Calculated properties

| compound | space group | system | functional | remark | result |
|---|---|---|---|---|---|
| orthorhombic Ti3Pt2PdZn2Al | Amm2, orthorhombic | - | HSE12s | - | density of states within about 0.4 eV of the Fermi energy 0.515 states/eV per atom |
| orthorhombic Ti4Ni2P3 | Amm2, orthorhombic | - | r²SCAN+SOC | - | density of states within about 0.4 eV of the Fermi energy 0.539 states/eV per atom |
| tetragonal HfTi3C2N2 | P4mm, tetragonal | - | rev-vdW-DF2 | - | density of states within about 0.4 eV of the Fermi energy 0.292 states/eV per atom |
| rhombohedral BaPdZn2 | R3m, rhombohedral | - | LDA | - | density of states within about 0.4 eV of the Fermi energy 0.514 states/eV per atom |
| cubic TaNi7 | Fm-3m, cubic | neutral Ni-site vacancy (next to 12 Ni), 32-atom supercell | PBEsol | doubtful: the cells may be in different spin or electronic states, so their differences needn't come from the stated change | density of states within about 0.4 eV of the Fermi energy 1.183 states/eV per atom; spin polarization near EF -31.94 %; total spin moment ms of the cell 7.07 μ_B; largest single-site spin moment (m_max) 0.779 μ_B |
| TaMoS2Se2 | - | N substitutional on S (next to 2 Mo and 1 Ta) in a sheet, 1/12 substitution | r²SCAN+SOC | - | density of states within about 0.4 eV of the Fermi energy 0.453 states/eV per atom |
| orthorhombic MgLa2Zn4In3 | C222, orthorhombic | Ge substitutional on In (4-fold site), 1/9 substitution | LDA | - | density of states within about 0.4 eV of the Fermi energy 0.358 states/eV per atom |
| tetragonal CdSn3Te4 | P4/mmm, tetragonal | Cu substitutional on Sn (site 1 of 2), 1/12 substitution | PBEsol | - | density of states within about 0.4 eV of the Fermi energy 0.294 states/eV per atom |
| tetragonal MgHf2Ni9 | P4/mmm, tetragonal | - | PBEsol | - | density of states within about 0.4 eV of the Fermi energy 0.873 states/eV per atom; spin polarization near EF -20.08 %; largest single-site spin moment (m_max) 0.356 μ_B |
| trigonal NbWAl10 | P312, trigonal | Hg substitutional on Al (site 2 of 5), 1/40 substitution | r²SCAN | - | density of states within about 0.4 eV of the Fermi energy 0.370 states/eV per atom |
| Sc3Cu2Zn | P-3m1 | - | HISS | - | density of states within about 0.4 eV of the Fermi energy 0.491 states/eV per atom |
| inverse spinel NiFe2O4 | Imma | Au substituting for Ni, 1 in 4 | PBEsol | doubtful | density of states within about 0.4 eV of the Fermi energy 0.647 states/eV per atom; spin polarization near EF -71.49 %; largest single-site spin moment (m_max) 3.303 μ_B |